Al5As6In (space group No. 1), neutral aluminum on the arsenic site (site 3 of 3), 36 atoms/cell | DSH | theoretical widest gap in the density of states around EF: 0.540 eV | theoretical HOMO-LUMO gap: 0.436 eV | M_tot per cell: 2 Bohr magnetons | highest spin magnetic moment among all atomic sites: 0.324 Bohr magnetons